Zr₂PdAl₃ (R3̄m), Ti_Zr defect, 1 out of 8 | r²SCAN+SOC | ΔE_sub 0.5 eV
CdHg₄ZnS₆ (Cm) | HISS | theoretical bandgap 1.4 eV
Ga₃Al₂P₂Sb₃ (R3m), (112̄0) surface plane, thickness t = 8.3 Å | vdW-DF2 | CBM depth below vacuum 4.3 eV
TlSbO₃ (R3̄), Vac_Tl⁰ defect, 30-atom cell, μ_i = μ_i(pure element) | HSE06 (remark: doubtful: it includes the strain energy of another functional's geometry) | defect formation enthalpy ΔH_f 3.2 eV
half-Heusler MgPdSb (F-43m) | HISS | theoretical bandgap 0.0 eV
Zn₅S₂Te₃ (I4̄m2), (100) surface plane, thickness t = 6.2 Å | PET-OMat-S (machine-learned potential) (remark: doubtful: the cells may differ in a second way, such as a distortion that only some of them made, so their differences needn't come from the stated change) | surface energy 0.3 J/m2
Nb₂AlC MAX phase (P6₃/mmc), Au_Al defect, 1 out of 8 | PBEsol+DMFT | maximum dynamically screened moment of a d shell in the paramagnetic state 0.097 μ_B | largest equal-time local magnetic moment of any d shell 1.698 μ_B
La₆InPbGe (P6̄) | r²SCAN | theoretical bandgap 0.0 eV
NbF₄ (niobium(IV) fluoride) (I4/mmm), isolated sheet, 2-layer-thick film | HSE06+D3(BJ) | WF 5.6 eV
PtNi₆AgAl₈ (Cmmm), Vac_Ni⁰ defect (site 2 of 3), 32-atom supercell | HSE06 | mean density of states in a window of roughly ±0.4 eV centred on E_F 0.260 states/eV per atom
Y₃CoTe (P2₁/m), (010) surface plane, thickness t = 9.7 Å | HISS+SOC | WF 3.0 eV
BeZn₃Te₄ (P3m1), Al_Be defect, 1 out of 4 | HSE06 (remark: doubtful) | net spin magnetic moment per cell 0.000 μ_B | largest single-site spin moment (m_max) 0.000 μ_B